Simulation summary

AlSb, Ir atom occupying an Al lattice site (IrAl)
functional: DD-RSH-CAM
distance between Ir and its nearest neighbor Sb in the -1 charge state: 2.55 Å
off-center displacement of Ir (charge state -1): 0.21 Å
distance between Ir and its nearest neighbor Sb in the -2 charge state: 2.55 Å
off-center displacement of Ir (charge state -2): 0.24 Å